{"compound": "3-layer stack of α-In2Se3 (fourfold side down) in AbBcA BaAcB AbBcA stacking", "system": "stacking listed bottom to top, anions in uppercase", "method": "LDA", "remark": "not checked against measurements; rough, as the gap is nearly or fully closed", "vacuum-aligned VBM (upper-side vacuum) [eV]": -6.487, "energy of the conduction band bottom with the top-side vacuum level set to zero [eV]": -6.566}
{"compound": "AlF2I(ads) → AlF2(ads) + I(ads) on NiAl(110) with mixed Al/Ni termination", "method": "harmonic transition-state theory on r²SCAN+rVV10//rev-vdW-DF2", "remark": "the same calculation in rev-vdW-DF2 missed its lab check on barriers; a bond is so stretched that an adsorbate may be little more than its pieces", "log10 of the forward rate constant in s⁻¹ at 200 °C": 9.9, "log10 of the forward rate constant in s⁻¹ at 300 °C": 10.4, "log10 of the forward rate constant in s⁻¹ at 400 °C": 10.7}
{"compound": "a-InGaZnO4 model prepared by cooling at 270 K/ps", "system": "14 O atoms (those within 4 Å of the defect) at an O vacancy (charge +2; the missing O was bonded to 3 In; nearest metals In at 2.3 Å, In at 2.5 Å, In at 2.7 Å, In at 3.2 Å and Ga at 3.5 Å)", "method": "r2SCAN", "remark": "not checked against measurements; a learned potential made the glass; without the cell's charged background, about 0.2 eV higher per unit of positive charge", "average initial-state O 1s core-level binding energy shift relative to the same atoms in the defect-free structure [eV]": -0.10}
{"compound": "bare C54-TiSi2(001)", "system": "tricarbonyl(2,3-dimethylbutadiene)ruthenium adsorbed, 1.57 nm² cell", "method": "transition-state theory on optB88-vdW//r²SCAN+rVV10", "remark": "not checked against measurements; the slab has a lower form", "Arrhenius activation energy of molecular desorption at 250 °C [eV]": 2.84, "log10 of the molecular desorption rate constant in s⁻¹ at 150 °C": -12.2, "log10 of the molecular desorption rate constant in s⁻¹ at 250 °C": -5.7, "log10 of the molecular desorption rate constant in s⁻¹ at 350 °C": -1.3, "log10 of the molecular desorption rate constant in s⁻¹ at 450 °C": 1.8}
{"compound": "the gas-phase reaction WBr5 → WBr4 + Br", "method": "ωB97M(2)//PBE0-D3(BJ)", "remark": "not checked against measurements; spin-orbit coupling is treated only roughly", "heat of reaction, ΔH, at 298 K [kJ/mol]": 203.4}
{"compound": "β-Si3N4(0001) with surface densities of 6.0 nm⁻² for NH2 and 6.0 nm⁻² for NH", "system": "band of the symmetric N-H stretch of hydrogen-bonded NH2 bonded to Si (the higher in wavenumber of 2 such; 2 modes per cell) at the reacting site after the step N-MoF5* + N2H4 → N-MoF4(NHNH2)* + HF (earlier: MoF6 binds at N-H and loses F as HF; one surface proton had also moved), simulation cell of 1.5 nm²", "method": "r²SCAN+rVV10", "remark": "such values missed their lab check in r2SCAN+rVV10; the product may have lower forms; rough for a hydrogen-bonded group", "Morse-corrected vibrational frequency [1/cm]": 3359}
{"compound": "reaction Si(OH)3-OGa(OH)2(H2O) + H3PO4 (aqueous Si–O cleavage, Ga silicate cluster model)", "system": "extra explicit waters: 3, etchant: 1 M, mechanism: associative", "method": "ωB97M-V/SMD//B3LYP-D4", "remark": "this method missed its lab check; the metal has fewer neighbors than in many solids, so may react far more easily than its film; the metal may hold too few waters; forms with a further bridge, which can be much lower, were left out", "gas-phase electronic contribution to ΔG‡ at 25 °C [kJ/mol]": 79.5, "implicit solvation contribution to the free energy barrier at 25 °C [kJ/mol]": -6.9, "zero-point correction to the Gibbs free energy barrier at 25 °C [kJ/mol]": -11.4, "thermal enthalpy contribution to ΔG‡ at 25 °C [kJ/mol]": -4.1, "contribution of the entropy of activation to ΔG‡ at 25 °C (−TΔS‡) [kJ/mol]": 8.9}
{"compound": "reaction of SiH2(NH2)-NHSiH3 (H-rich nitride or polysilazane model cluster) with liquid water to break the Si–N bond with the aid of H3PO4", "system": "plus 3 explicit H2O, etchant conc. 1 M, proceeding associatively on a path other than the lowest found", "method": "ωB97M-V/C-PCM//B3LYP-D4", "remark": "this method missed its lab check; rough, as a constrained structure stands in for a saddle; ωB97M-V's Si-N barriers are far below those from measured etch rates", "Gibbs free energy barrier at 25 °C (largest rise from the reactants or any preceding minimum) [kJ/mol]": 25.8}
{"compound": "wurtzite GaN containing 4.17 at.% boron relative to total cations", "system": "(0001)-oriented film at -1% epitaxial strain, biaxial, one Ga46B2N48 special quasirandom structure, uniform switching through the hexagonal layered (h-BN-type) phase", "method": "r²SCAN+rVV10", "P_sp (half the switching charge along c) [μC/cm2]": 140.6, "mean distance moved by the anions relative to the cations [angstrom]": 1.299, "path-averaged Z* per anion [e]": -2.94}
{"compound": "amorphous SiO2 with a surface OH density of 4.1 nm⁻²", "system": "band of the antisymmetric deformation of CH3 bonded to N (mixed with the antisymmetric deformation of CH3 bonded to C; 5 modes per cell) at the reacting site before the step O-H* + O-Hf(NEtMe)3* → (O)2Hf(NEtMe)2* + HNEtMe (earlier: Hf(NEtMe)4 binds at O-H and loses NEtMe as HNEtMe), simulation cell of 1.5 nm²", "method": "PBEsol", "remark": "not checked against measurements; one small patch, and a learned potential made the glass", "per-cell infrared absorption intensity for light polarized normal to the surface [km/mol]": 8.1}
{"compound": "Si0.5Ge0.5(100)-(2×1):H (one H per dimer atom)", "system": "etch step (*Ge)2(*GeH)Si(OH) + H2O(g) + H2O(g) → (*Ge)(*GeH)Si(OH)2 + *GeH + H2O(g) (H2O breaking the Si-Ge back bond, with a second H2O as the proton's relay), 1.22 nm² slab cell, reaction at the Si with starting bonds of 1.66 Å to O and 2.39, 2.39 and 2.46 Å to Ge, of which the 2.39 Å one is cleaved", "method": "RPBE//r²SCAN+rVV10", "remark": "not checked against measurements; one random arrangement of the alloy", "ΔE_ads of the co-adsorbed reactant pair (negative if favorable) [eV]": -0.30, "E_rxn (non-interacting products minus non-interacting reactants) [eV]": 0.14, "reaction energy E_rxn (separated reactants to separated products, best of the sites sampled) [eV]": 0.10, "reaction energy ΔE_r (free reactants to adsorbed products, desorption excluded) [eV]": 0.20, "desorption energy E_des of the volatile product [eV]": -0.05}
{"compound": "a single Ru adatom on Mo(110) with Mg in a quarter of its top layer", "method": "PBEsol", "remark": "not checked against measurements; the added element's arrangement is assumed", "lowest hopping diffusion barrier [eV]": 1.767, "exchange-mechanism migration barrier of the adatom at the surface [eV]": 1.698}
{"compound": "hydroxylated α-Al2O3(0001) (15.3 bridging OH/nm²)", "system": "band of the bend of OH bonded to two Al (the 2nd highest in wavenumber of 3 such; 2 modes per cell) at the reacting site before the step O-H* + SiCl4 → O-SiCl3* + HCl, simulation cell of 1.4 nm²", "method": "PBEsol", "remark": "not checked against measurements; less sure, as it couples to atoms that were held", "per-cell infrared absorption intensity for light polarized normal to the surface [km/mol]": 5.7}
{"compound": "MoCl5···C6H5OH reactant complex on the gas-phase pathway to Mo(OC6H5)Cl4 + HCl", "system": "doublet; second reactant: a molecular model of a phenolic hydroxyl; surface modeled: an oxidised carbon mask, or a resist", "method": "PW6B95-D3(BJ)//ωB97X-D3(BJ)", "remark": "not checked against measurements", "enthalpy at 298 K with respect to the infinitely separated reactants [kJ/mol]": -50.2}
{"compound": "uncovered Rh(111) surface", "system": "reaction Ru(dmbd)(CO)3 → Ru(dmbd)(CO)2* + CO* (dissociative adsorption; dmbd = 2,3-dimethylbutadiene), surface supercell of 0.99 nm²", "method": "rev-vdW-DF2//r²SCAN+rVV10", "remark": "not checked against measurements; its electronic state is in doubt; r2SCAN+rVV10's magnetism here may be an artefact", "E_ads before reaction (negative = bound) [eV]": -2.91, "E_rxn (product vs. separated reactants) [eV]": -3.33, "reaction energy at the most stable site found, from separated reactants to product [eV]": -3.98}
{"compound": "β-ZrF4(100) surface", "system": "ligand transfer F* + HCl → Cl* + HF, which hands Cl to a top Zr atom (originally bonded to 6 F), cell area 1.54 nm²", "method": "HSE06-D3(BJ)//r²SCAN+rVV10", "remark": "r2SCAN+rVV10 missed its lab check on barriers; a barrierless path may exist", "activation energy E_a, referenced to the adsorbed state [eV]": 0.60, "transition state energy with respect to the separated reactants [eV]": 0.04, "backward barrier from the adsorbed product state [eV]": 0.24, "largest cumulative energy rise from any state to a later one on the reaction and desorption pathway [eV]": 0.73}
{"compound": "the transition state of the gas-phase protolysis MoCl5 + CH3OH → Mo(CH3O)Cl4 + HCl", "system": "doublet path", "method": "ωB97X-D3(BJ)", "Mo-Cl distance (breaking bond) [angstrom]": 2.63, "order of the breaking molybdenum-chlorine bond from Mayer analysis": 0.56, "H-O distance (breaking bond) [angstrom]": 1.33, "order of the breaking hydrogen-oxygen bond from Mayer analysis": 0.28, "length of the developing molybdenum–oxygen bond [angstrom]": 1.96, "MBO(Mo···O) for the bond being formed": 0.74}
{"compound": "imidazole adsorbed on bare Cu2O(111)", "system": "adsorbed as the whole molecule, 0.81 per square nanometre", "method": "RPBE-D3//r²SCAN+rVV10", "ΔE_ads (negative means binding) [eV]": -1.80}
{"compound": "a Si vacancy near the interface of SiO2 on Si(001) (model 3)", "system": "2.0 Å into the Si from interface 2, at a site bonded to 4 Si, Fermi level at the VBM of Si, against Si", "method": "r2SCAN", "remark": "one site in one model; the defect moves or rebonds away from this site; includes a wider rearrangement of the stack; not checked against measurements", "E^f (q = -2) [eV]": 4.61}
{"compound": "H elimination from cyclo[CH(SiH3)CHCHCHCH]* to give cyclo[CH(SiH2)CHCHCHCH]* + H* on the Si-terminated (112) face of tetragonal MoSi2", "method": "harmonic transition-state theory on optB88-vdW//rev-vdW-DF2", "remark": "the same calculation in rev-vdW-DF2 missed its lab check on barriers; the surface itself rearranges", "log₁₀(k_−1/s⁻¹), reverse step, per site with θ = 1 for each reacting adsorbate, T = 300 °C": -2.7}
{"compound": "Ru(0001), with a quarter layer of O in hcp hollows (2×2)", "system": "etch step HF(g) → F (on 1 Ru) + H (on 1 O) (HF splitting its H-F bond, starting over Ru and O), cell area 1.01 nm²", "method": "rev-vdW-DF2//r²SCAN+rVV10", "remark": "not checked against measurements", "activation energy E_a, referenced to the adsorbed state [eV]": 0.22, "transition state energy with respect to the separated reactants [eV]": -0.17, "E_b,rev [eV]": 0.14}
{"compound": "Si vacancy on the Lu-terminated (010) surface of CrB-type LuSi", "system": "bulk-truncated surface, most stable termination", "method": "r2SCAN", "remark": "not checked against measurements; uses lower magnetic states in which it wasn't relaxed; this ideal face wouldn't be stable in equilibrium", "Vineyard prefactor for hopping along [001] [THz]": 190, "magnitude of the imaginary frequency at the saddle point, along [001] [THz]": 3.1}
{"compound": "Zr (zirconium)", "space_group": "P63/mmc", "system": "Ni_{i} diffusion", "method": "RPBE on r²SCAN geometries", "remark": "not checked against measurements; activation energies built on it missed their lab check", "E_m (3D) [eV]": 0.31}
{"compound": "gas-phase negative ion formation via e⁻ + Si(O)HBr → SiHBr + O⁻", "method": "PBE0-D3(BJ)//ωB97X-D3(BJ)", "remark": "not checked against measurements", "0 K thermochemical threshold energy [eV]": 4.51}
{"compound": "gaseous FeCp2", "method": "PBE0-D3(BJ)", "magnitude of the dipole moment [D]": 0.00, "ε_HOMO [eV]": -5.84, "calculated HOMO-LUMO energy gap [eV]": 5.69, "zero-point correction [kJ/mol]": 448.3, "standard molar entropy S°_m(298 K) [J/(mol K)]": 355, "wavenumber of the strongest IR-active mode in the harmonic approximation [1/cm]": 490}
{"compound": "aqueous scission of the silicon–oxygen bond in SiF3-OSiH3 (a molecular model for SiO2) by HF in the presence of H3O⁺", "system": "associative reaction path, 1 M etchant as a preformed complex, 3 added explicit waters", "method": "ωB97M-V/SMD//B3LYP-D4", "remark": "this method missed its lab check", "Gibbs energy change ΔG for forming the prereaction complex from the separated reactants at 25 °C [kJ/mol]": 25.1, "ΔG‡(TS1) vs. separated reactants (Si–F formation + H transfer, 25 °C) [kJ/mol]": 37.6, "Gibbs free energy of the first intermediate (adduct) relative to the separated reactants at 25 °C [kJ/mol]": 20.9, "Gibbs free energy of the second transition state (H transfer) relative to the separated reactants at 25 °C [kJ/mol]": 35.2, "Gibbs energy ΔG of the 2nd intermediate (addition complex) relative to the infinitely separated reactants at 25 °C [kJ/mol]": 29.9, "G(TS3, Si-O breaking) − ΣG(isolated reactants) at 25 °C [kJ/mol]": 42.4}
{"compound": "gaseous OsCl3", "system": "name: osmium trichloride", "method": "B2GP-PLYP-D3(BJ)//ωB97X-D3(BJ)", "change in electronic energy from quartet to doublet [eV]": 0.53}
{"compound": "L12 Cu3Pd", "method": "PBEsol + Boltzmann transport", "remark": "the same calculation in r2SCAN missed its lab check", "resistivity due to electron-phonon scattering at 295 K [μΩ-cm]": 2.63, "resistivity due to electron-phonon scattering at 373 K [μΩ-cm]": 3.37, "resistivity due to electron-phonon scattering at 673 K [μΩ-cm]": 6.04}
{"compound": "wurtzite GaN containing 8.33 at.% lanthanum relative to total cations", "system": "(0001) film, in-plane biaxial strain +2%, a single quasi-random Ga44La4N48 configuration, best (lowest) unconstrained path found for reversing P in 48 f.u.", "method": "r2SCAN", "remark": "not checked against measurements", "polarization switching barrier [meV per formula unit]": 77.1}
{"compound": "reaction Ta((CH3)3CNH)(NH3)* → Ta((CH3)3CN)(NH3)* + H* on N-terminated ε-TaN(10-11)", "method": "harmonic transition-state theory on optB88-vdW//rev-vdW-DF2", "remark": "the same calculation in rev-vdW-DF2 missed its lab check on barriers; the barrier may be too low, as DFT didn't follow the whole path", "log10 of the forward rate constant in s⁻¹ at 200 °C": 6.5, "log10 of the forward rate constant in s⁻¹ at 300 °C": 7.8, "log10 of the forward rate constant in s⁻¹ at 400 °C": 8.6, "log₁₀(k_−1/s⁻¹), reverse step, per site with θ = 1 for each reacting adsorbate, T = 300 °C": -1.1}
{"compound": "As-vacancy defect near the Al2O3–In0.5Ga0.5As(001) (cation-terminated) interface", "system": "1.9 Å in from the Al2O3-covered, cation-terminated bottom (001) surface of In0.5Ga0.5As, interface 2, site coordinated to 2 Ga and 2 In", "method": "HSE06", "remark": "one site in one model; the defect moves or rebonds away from this site", "total spin magnetisation in charge state +3 [μ_B]": 0.00, "d_min(In–In) across the vacancy, q = +3 [angstrom]": 4.26}
{"compound": "otherwise clean Ge(001)-2×1 with one B atom at the other end of the first atom's dimer", "system": "reaction H* + H* → H2(g) (recombinative desorption) at neighbouring atoms of two dimers in one row (Ge-H and Ge-H), surface supercell of 2.56 nm²", "method": "r²SCAN+rVV10", "remark": "this method missed its lab check on barriers", "activation energy [eV]": 1.59, "backward barrier from the adsorbed products [eV]": 0.53}